First-principles data

When Al<sub>Ge</sub> in quartz-type germania (charge 0, spin 1/2, about C1 symmetry, nucleus: Ge with 4 O at 1.72 to 1.82 Å, 1.82 Å from the atom with the most spin) is calculated with HSE (remark: HSE06, which gave the structure, may spread the hole too far; the isotropic part lacks core polarization), the ⁷³Ge principal hyperfine coupling constant of smallest magnitude is 13.9 MHz, the intermediate-magnitude principal value of the ⁷³Ge hyperfine tensor is 14.3 MHz and the ⁷³Ge A-tensor eigenvalue of largest magnitude is 15.2 MHz.
When Nb on Si's site in zinc-blende SiGe (space group F-43m) (an ordered alloy, charge 0, spin 1/2, about D2d symmetry, nucleus: Ge with 3 Si at 2.39 to 2.40 Å and 1 Nb at 2.54 Å, 2.54 Å from the atom with the most spin, mean of 4 alike) is calculated with HSE (remark: the isotropic part lacks core polarization), the ⁷³Ge principal hyperfine coupling constant of smallest magnitude is 14.4 MHz, the intermediate-magnitude principal value of the ⁷³Ge hyperfine tensor is 14.9 MHz and the ⁷³Ge A-tensor eigenvalue of largest magnitude is 17.3 MHz.